First-principles data

## Au2PdGa [P4/mmm, no. 123]
r²SCAN results
reflectance (450 nm): 45 %
reflectance (550 nm): 54 %
reflectance (633 nm): 58 %
reflectance (650 nm): 58 %

## Na2Zn3(SeO3)4·2H2O [C2/c, no. 15]
r2SCAN+rVV10 results
energy above hull: 7 meV/atom
cohesive energy: 3.77 eV/atom
density: 3.83 g/cm³
experiment: density = 3.589 g/cm³ (calculated from X-ray cell)

## Tl2Ba(CO3)2 [R-3m, no. 166]
HSE06 results
calculated least direct gap: 4.57 eV
calculated band gap with spin-orbit coupling: 4.35 eV
calculated least direct gap with spin-orbit coupling: 4.35 eV

## Ba2Pt6InAs [R-3m, no. 166]
r²SCAN results
mean Bader basin volume (Ba): 27.2 Å³
mean Bader basin volume (Pt): 23.7 Å³
mean Bader basin volume (In): 18.4 Å³
mean Bader basin volume (As): 16.0 Å³

## TiNb4B6 [Cmmm, no. 65]
r²SCAN results
interband ε2 (3 eV): 16
interband ε2 (5 eV): 14

## Ca2Pd3AuGa4 [P-4m2, no. 115]
r²SCAN results
mean Bader charge (Ca): 1.45 e
mean Bader charge (Pd): -0.97 e
mean Bader charge (Au): -0.96 e
mean Bader charge (Ga): 0.24 e

## Fe3(SO4)2(OH)5·2H2O [P1]
HSE06 results
calculated least direct gap: 3.75 eV

## CoGeAs [P21/c, no. 14]
r²SCAN results
electrons per atom (filled shells, As 4s): 1.6
band centre from the Fermi level (filled shells, As 4s): -11.05 eV
electrons per atom (filled shells, As 4p): 3.4
band centre from the Fermi level (filled shells, As 4p): -3.65 eV

## RbLiBe2Cl6 [R-3, no. 148]
r2SCAN+rVV10 results
electron density of states mass: 0.47 m_e
effective density of conduction states at 300 K: 8e+18 per cm³
distance to the next conduction band: 0.25 eV
hole mass: 11 m_e
hole density of states mass: 21 m_e
effective density of valence states at 300 K: 2.4e+21 per cm³

## Ag4AuO4 [I4/m, no. 87]
r²SCAN results
elastic constant (C11): 93.2 GPa
elastic constant (C12): 77.9 GPa
elastic constant (C13): 92.5 GPa
elastic constant (C33): 253 GPa
elastic constant (C44): 10.0 GPa
elastic constant (C66): 14.9 GPa

## SrHf4S8 [R-3m, no. 166]
r²SCAN results
states at the Fermi level per eV per atom of its element (Sr 4d): 0.15
states at the Fermi level per eV per atom of its element (Hf 5d): 0.75
states at the Fermi level per eV per atom of its element (S 3p): 0.089

## Y4RuZn3 [P4/mmm, no. 123]
r²SCAN results
resistivity times mean free path along worst axis: 17.1 ×10⁻¹⁶ Ω m²

## Rb3Pm2TmTe6 [C2/m, no. 12]
r2SCAN+rVV10 results
hole mass (along a): 0.38 m_e
hole mass (along b): 0.39 m_e
hole mass (normal to the ab plane): 2.5 m_e

## Ti2Rh3Ir3 [Pmmm]
r²SCAN results
states at Fermi level with spin-orbit coupling: 0.69 per eV per atom
cohesive energy with spin-orbit coupling: 6.26 eV/atom

## Ba2HgSb2 [Cmc21, no. 36]
r2SCAN+rVV10 results
shear modulus: 17.1 GPa
Young's modulus: 43.8 GPa
Poisson ratio: 0.28
density: 6.38 g/cm³
hydrostatic bulk modulus: 31.4 GPa
universal anisotropy index: 1.0

## K2BaTa2O7 [I4/mmm]
r²SCAN results
volume: 15 Å³/atom